DFT results

[hybrid DFT (HSE06)] Cr2GeO5 (Cmcm): magnetic moment = 0.0 μB per atom